Lu on Mo's site in free-standing monolayer 2H-MoS2
functional: r2SCAN+rVV10
remark: such values missed their lab check
transition level above valence band (-1/-2): 1.84 eV
transition level below conduction band (-1/-2): -0.07 eV
transition level relative to the vacuum level (-1/-2): -4.32 eV